BiPO4 [Cmcm], at 8 GPa / PBE0 / calculated minimum direct energy gap: 6.413 eV